First-principles data

Formula; Space group; Case; Functional; Remark; Result
tetragonal CuPt₄Y₂Ge₃; P4̄m2, No. 115; neutral Pt self-interstitial (Ptᵢ), 30-atom cell, from the pure elements; DFT (LDA); doubtful: it includes the strain energy of another functional's geometry; ΔEf 0.44 eV
tetragonal Ga₄ZnCu₃Ca₂; P4̄m2, No. 115; neutral Ca antisite on the Ga site (CaGa) (site 2 of 3), 30-atom cell; optB88-vdW; -; average DOS within approximately ±0.4 eV of the Fermi level 0.429 states/eV per atom
monoclinic Mn₂FeS₄; Cm, No. 8; neutral Fe antisite on the Mn site (FeMn) (4-fold site), 28-atom cell; DFT-PBEsol; -; "average outward breathing displacement of the defect's nearest neighbours -0.105 Å; maximum change in position of a host atom 0.329 Å"
Au2Ag3In2; C2/m; (100) surface, 9.6 Å film; DFT-PBEsol; -; average DOS within approximately ±0.2 eV of the Fermi level 0.318 states/eV per atom
TaSi2; P3212; Ag substituting for Ta, 1 in 9; DFT (r2SCAN); -; substitution energy E_sub 4.19 eV
ramsdellite TiO₂; -; Ca on the Ti site (CaTi), 6.25% Ca; N12; doubtful: the moment doesn't fit the electron count, so bands are partly filled on this k-mesh; "total magnetic moment per cell 1.137 μ_B; largest atomic spin magnetic moment 0.097 μ_B"
monoclinic ordered Sc₃Sn₀.₅Ge₀.₅S₂; C2/m, No. 12; -; DFT (r2SCAN); -; mean atomic volume 19.5 Å³/atom
monoclinic Ga₂Ba₂O₅; C2/m, No. 12; -; SCAN; doubtful; directional harmonic mean hole mass ⟨1/mh*⟩⁻¹ 1.393 mₑ
Be2Ge2PSbAs2; C2; -; GAM; -; "transverse acoustic velocity vT in polycrystalline form 3.350 km s⁻¹; θD^el 395.5 K"
tetragonal Mn₄HfP₂; P4₂/mnm, No. 136; -; DFT-PBEsol; -; "C33 453.8 GPa; C44 147.8 GPa; VRH Poisson's ratio 0.304; vL (polycrystal) 6.746 km s⁻¹; transverse acoustic velocity vT in polycrystalline form 3.581 km s⁻¹; θD^el 523.3 K"
chalcopyrite CuAlS2; I-42d; Bi substituting for S, 1 in 16; r2SCAN+D3(BJ); -; "total magnetic moment per cell 1 μ_B; largest atomic spin magnetic moment 0.210 μ_B"
tetragonal SnCa₄P (101) surface; P4/mmm, No. 123; 16.4 Å film; r2SCAN+SOC; -; average DOS within approximately ±0.2 eV of the Fermi level 0.372 states/eV per atom